Calculated properties

| Crystal | Method | Remark | Result |
|---|---|---|---|
| Sn on Ga's site in free-standing monolayer GaSe | DFT-HSE06 | a lower bound, as the guest's own compounds aren't counted; not checked against measurements | formation energy when neutral (Ga-rich, with Sn from α-Sn) 1.89 eV; formation energy when neutral (Se-rich, with Sn from α-Sn) 0.47 eV |
| Bi_Se point defect in suspended monolayer 2H-MoSe₂ | DFT-HSE06 | a lower bound, as the guest's own compounds aren't counted; not checked against measurements | formation energy when neutral (Mo-rich, with Bi from solid Bi) 1.18 eV; formation energy when neutral (Se-rich, with Bi from solid Bi) 2.33 eV |
| Cr adatom on a freestanding 2H-MoTe₂ monolayer | DFT-HSE06 | the same atoms are lower as another defect; a hybrid suits the metal reservoir poorly; not checked against measurements | formation energy when neutral (from bcc Cr) 2.11 eV |
| C on S's site beside a vacancy of S across the layer in free-standing monolayer 2H-MoS₂ | DFT-HSE06 | not checked against measurements | formation energy when neutral (from graphite and α-S) 5.57 eV |
| C_Se defect in freestanding single-layer 2H-WSe₂ at +4% biaxial strain | r2SCAN+rVV10 | not checked against measurements | formation energy when neutral (from graphite and solid Se) 3.26 eV |
| Ge_S point defect in suspended monolayer 2H-WS₂ | r2SCAN+rVV10 | a lower bound, as the guest's own compounds aren't counted; not checked against measurements | formation energy when neutral (W-rich, with Ge from diamond-structure Ge) 2.52 eV; formation energy when neutral (S-rich, with Ge from diamond-structure Ge) 3.80 eV |
| interstitial Co inside the layer in free-standing monolayer 1T-SnS2 | rev-vdW-DF2 | the same atoms are lower as another defect; not checked against measurements | formation energy when neutral (from hcp Co) 1.39 eV |
| H adatom on a freestanding 1T-phase ZrS₂ monolayer | r2SCAN+rVV10 | depends on the cell's size; not checked against measurements | formation energy when neutral (from H2 gas) 0.75 eV |
| Pt-for-Pd substitution in suspended single-layer penta-PdSe₂ | DFT-HSE06 | a hybrid suits the metal reservoir poorly; a lower bound, as the guest's own compounds aren't counted; not checked against measurements | formation energy when neutral (Se-rich, with Pt from fcc Pt) -1.36 eV; formation energy when neutral (Pd-rich, with Pt from fcc Pt) -0.05 eV |
| one Sn adatom on unsupported puckered single-layer SnSe | DFT-HSE06 | not checked against measurements | formation energy when neutral (from α-Sn) 1.56 eV; formation energy when neutral (Sn-rich) 1.56 eV; formation energy when neutral (Se-rich) 2.35 eV |
| O-for-S substitution in a freestanding 1T-phase HfS₂ monolayer | DFT-HSE06 | a lower bound, as the guest's own compounds aren't counted; not checked against measurements | formation energy when neutral (Hf-rich, with O from O2 gas) -4.98 eV; formation energy when neutral (S-rich, with O from O2 gas) -2.32 eV |
| C interstitial embedded within the layer of free-standing monolayer InSe | rev-vdW-DF2 | the same atoms are lower as another defect; not checked against measurements | formation energy when neutral (from graphite) 4.48 eV |
| H on Se's site in free-standing monolayer 1T-ZrSe2 | rev-vdW-DF2 | depends on the cell's size; not checked against measurements | formation energy when neutral (from H2 gas and solid Se) 1.78 eV |
| Co_N defect in a freestanding h-BN monolayer | rev-vdW-DF2 | depends on the cell's size; a lower bound, as the guest's own compounds aren't counted; not checked against measurements | formation energy when neutral (B-rich, with Co from hcp Co) 4.71 eV; formation energy when neutral (N-rich, with Co from hcp Co) 7.26 eV |
| Ni adatom on a freestanding 1T-phase PtSe₂ monolayer | DFT-HSE06 | a hybrid suits the metal reservoir poorly; not checked against measurements | formation energy when neutral (from fcc Ni) 1.58 eV |
| Cl-for-Se substitution in a freestanding 1T-phase HfSe₂ monolayer | rev-vdW-DF2 | depends on the cell's size; not checked against measurements | formation energy when neutral (from Cl2 gas and solid Se) -0.75 eV |
| Re_W point defect in suspended monolayer 2H-WTe₂ | rev-vdW-DF2 | not checked against measurements | formation energy when neutral (from hcp Re and bcc W) 0.96 eV |
| Ag-for-Pt substitution in a freestanding 1T-phase PtS₂ monolayer | r2SCAN+rVV10 | a lower bound, as the guest's own compounds aren't counted; not checked against measurements | formation energy when neutral (Pt-rich, with Ag from fcc Ag) 2.80 eV; formation energy when neutral (S-rich, with Ag from fcc Ag) 1.70 eV |